Computed values

At the rev-vdW-DF2 level, atomic nitrogen adsorbed on iridium (211) with fluorine preadsorbed at 11.0 atoms/nm² (1.09 nm² of surface per periodic cell) (remark: the layer rearranges into a higher form than its reference, and a lower one may exist) shows a shortest bond from adsorbate N to surface Ir of 1.83 Å.